Simulation summary

formula & symmetry & case & method & result & lab value \\
\hline
scandium tantalate (ScTaO4) & Cmmm & 15 GPa & PET-OMat-S (machine-learned potential) & cell volume per atom 11.4 Å³ per atom & - \\
ordered W0.25Mo0.75S2 & Pmm2 & - & PET-OMat-S+D3(BJ) (machine-learned potential) & frequency of the lowest Γ-point optical mode (negative values denote imaginary frequencies) 26.22 cm⁻¹ & - \\
C4HfTa3 & Pm-3m & - & AM05 & cell volume per atom 11.2 Å³ per atom & - \\
FeCoPtNi & Pmmm & +1.6% biaxial strain in the (010) plane, other dimensions held & optB88-vdW & mean density of states in a window of roughly ±0.2 eV centred on EF 0.765 states/eV per atom; mean Fermi velocity ⟨vF⟩ 3.497 10⁵ m/s; spin polarization P close to the Fermi level -53.86 %; largest atomic spin magnetic moment 2.970 μB; strain-induced change in total energy 8.425 meV/atom; mean biaxial stress (tension positive) 6.837 GPa & - \\
Nb & Im-3m & - & r²SCAN & incompressibility 173 GPa & bulk modulus 170.3 GPa (bcc, polycrystal, 298 K) \\
Magnéli phase O9V5 & - & +1.6% biaxial strain parallel to (001) & PET-OMat-S (machine-learned potential) & strain-induced change in total energy 5.460 meV/atom; mean biaxial stress (tension positive) 5.104 GPa & - \\
protactinium oxytribromide (PaOBr3) & C2/m & - & LAK & theoretical smallest valence-to-conduction band gap at the same k-point 2.140 eV & - \\
B8Co8LuY & P-4m2 & - & GGA-PBE & largest atomic spin magnetic moment 0.000 μB & - \\